Simulation summary

crystal; space group; case; method; remark; result
InLaPo2(110) surface; Amm2, no. 38; 9.7 Å film; HISS+SOC; -; calculated minimum direct band gap 0.868 eV
Sc3Rh2Pt; P4/mmm; -; HSE12; -; calculated band-gap energy 0.0 eV
Ag6Cu; R-3m, no. 166; -; EAM (force field); -; "G_Hill 32.20 GPa; polycrystalline Young's modulus (Hill) 87.98 GPa; elastic stiffness coefficient c11 162.7 GPa; elastic stiffness coefficient c12 86.21 GPa; elastic stiffness coefficient c13 77.82 GPa; elastic stiffness coefficient c33 177.0 GPa"
Zr2TiSnTe8; P2/m; sheet, 2 layers; TM; -; workfunction 5.2 eV
Sc5CuSe2S6; R3m; -; PET-MAD-S 1.6 (machine-learned potential); -; "transverse elastic wave velocity in the polycrystal 2.707 km s⁻¹; Debye characteristic temperature from elastic data 323.5 K"
GaAlSe3; C2/m; -; r²SCAN+D4; -; harmonic mean of the directional hole effective masses 1.206 m_e
AgAl2CuTe4; I-4, no. 82; bismuth substitutional on tellurium (BiTe), 1 in 16; r²SCAN+D4; -; energy of substitution 1.8 eV
AgCuSb(100) surface; P4/nmm, no. 129; 12.5 Å film; WC; -; workfunction 4.7 eV
Hf2VC3; I4/mmm; (110) surface, 6.7 Å film; r2SCAN; -; surface energy per unit area 1.4 J m⁻²
Al3As2InP2; Cm, no. 8; -; N12-SX; -; calculated band-gap energy 2.3 eV
InPd2Sr(10-10) surface; P63/mmc, no. 194; 7.9 Å film; HISS; doubtful: it includes the strain energy of another functional's geometry; surface energy per unit area 1.1 J m⁻²
B2PSb; R3m, no. 160; neutral antimony-site vacancy (VSb) (site 1 of 2), 32-atom cell; EV93; -; "net μ_spin per cell 0.994 μB; largest on-site spin moment 0.318 μB"
LuPtSn; P31m, no. 157; neutral lutetium-site vacancy (VLu), 27-atom cell; SOGGA11; -; N(E) within ~0.4 eV of EF 0.449 states/eV per atom
C54 Al2Ru(001) surface; -; 4.4 Å film; PBEsol+DMFT; -; "highest long-lived on-site d-electron moment in the paramagnetic (PM) phase 0.111 μB; largest instantaneous d-shell magnetic moment 1.431 μB; quasi-particle mass in units of the bare band mass 1.124"
pyrite N2Pt(001) surface; -; 4.8 Å film; r2SCAN; doubtful: the cell's symmetry or starting geometry may have kept it from a lower structure; slab thickness between the outermost nuclei 3.740 angstrom
In3Zr(100) surface; I4/mmm, no. 139; 6.3 Å film; r2SCAN; -; workfunction 4.1 eV
NbRu5(100) surface; Cmmm, no. 65; 3.8 Å film; optB86b-vdW; doubtful: it includes the strain energy of another functional's geometry; surface energy per unit area 3.2 J m⁻²
PtS2Se2V; C2/m, no. 12; -; r2SCAN; -; magnetic moment 0.2 μB/atom
RbLi2AcBi2; P-3m1; -; HSE06; -; calculated minimum direct band gap 1.236 eV
Ca2Cu4GeSi; P-3m1, no. 164; palladium substitutional on copper (PdCu) (next to 3 Cu and 3 Si), 1 in 16; r2SCAN; -; energy of substitution -0.9 eV
HfSe4Ti; C2/m, no. 12; sheet, 2 layers; LDA; -; N(E) within ~0.2 eV of EF 0.186 states/eV per atom
Pb2SrTe3(11-20) surface; P-3m1, no. 164; 11.5 Å film; HISS; doubtful: it includes the strain energy of another functional's geometry; surface energy per unit area 0.5 J m⁻²
Pd4AuSn; C2/m; (110) surface, 10.7 Å film; r²SCAN+D3(BJ)+SOC; -; N(E) within ~0.2 eV of EF 0.409 states/eV per atom
Cd2Hg2Zn4Se7S; Pm; -; HSE06; -; calculated band-gap energy 1.2 eV
MoNbS10Ta3; Cm, no. 8; chlorine substitutional on sulfur (ClS) (site 7 of 10), 1 in 30; HISS; doubtful: the average over energy may be far from the value at the Fermi level itself, and can even change the other way; N(E) within ~0.4 eV of EF 0.427 states/eV per atom
IrRh2Al8; P1; neutral Al vacancy (site 6 of 8), 33-atom cell; HSE06; -; N(E) within ~0.4 eV of EF 0.261 states/eV per atom
AgAu2Sn; P4/mmm, no. 123; neutral gold-site vacancy (VAu), 32-atom cell, from the pure elements; TM; doubtful: it includes the strain energy of another functional's geometry; E_form 1.0 eV
BaCu2Sr3(110) surface; C2/m, no. 12; 4.2 Å film; r2SCAN; -; workfunction 2.5 eV
LuAu4; I4/m; -; PET-OMat-S (machine-learned potential); -; cell volume per atom 19 Å³ per atom
Cu3Ge; P63/mmc; -; v2-sregTM; -; N(E) within ~0.4 eV of EF 0.274 states/eV per atom
Co2Sc(10-10) surface; P63/mmc, no. 194; 8.2 Å film; r²SCAN+rVV10; -; "N(E) within ~0.2 eV of EF 0.783 states/eV per atom; near-EF spin polarization -33.67 %; largest on-site spin moment 1.964 μB"
Al2Ga4N5P; R3, no. 146; -; PBEsol; -; "calculated largest energy gap near the Fermi level 1.862 eV; calculated energy gap between occupied and unoccupied states 1.862 eV"